Calculated properties

| formula | system | functional | remark | net Mo growth per cycle at 400 °C [atoms/nm²] |
|---|---|---|---|---|
| MoCl4 + HI + H2 thermal ALD of Mo on an Mo(110) substrate, reactants dosed in the order listed | doses: 10 Pa for 2 s then 100 Pa for 10 s then 100 Pa for 10 s, with 5 s purges | a mean-field microkinetic model on r2SCAN+rVV10//rev-vdW-DF2 (worse than guessing on published processes) | this model missed its lab check; self-limited growth; the outcome rests on a by-product's vapour pressure, which is very unsure | 1.0 |